{"formula": "Al₅Cu", "sg": "Cmmm, orthorhombic", "xc": "GGA-PBEsol", "N(E) within ~0.4 eV of EF [states/eV per atom]": 0.371}
{"formula": "Nb3S2O2", "sg": "Pm", "case": "P substituting for S (site 3 of 4), 25% P", "xc": "GGA-PBE", "N(E) within ~0.4 eV of EF [states/eV per atom]": 0.464}
{"formula": "C15 BiAu₂", "case": "neutral Bi-on-Au antisite, 24-atom cell", "xc": "rSCAN", "remark": "doubtful", "N(E) within ~0.4 eV of EF [states/eV per atom]": 0.348}
{"formula": "NbTi₂N₃", "sg": "P3̄m1, trigonal", "case": "S at the N position (next to 6 Ti), 1 in 12", "xc": "GGA-PBE", "N(E) within ~0.4 eV of EF [states/eV per atom]": 0.427}
{"formula": "Ba₅Si₃", "sg": "P4/ncc, tetragonal", "case": "neutral N in an interstitial position, 32-atom cell", "xc": "r²SCAN", "remark": "doubtful: the average over energy may be far from the value at the Fermi level itself, and can even change the other way", "N(E) within ~0.4 eV of EF [states/eV per atom]": 0.483}
{"formula": "Zr₂HfN₃", "sg": "C2/m, monoclinic", "xc": "GGA-PBEsol", "N(E) within ~0.4 eV of EF [states/eV per atom]": 0.320}
{"formula": "Cu2SSe", "sg": "P3m1", "case": "neutral S vacancy (site 1 of 3), 36-atom cell", "xc": "DFT-LDA", "N(E) within ~0.4 eV of EF [states/eV per atom]": 0.408}
{"formula": "AuCu₂Ni", "sg": "P2/m, monoclinic", "case": "Li at the Au position, 25% Li", "xc": "r²SCAN", "N(E) within ~0.4 eV of EF [states/eV per atom]": 0.587}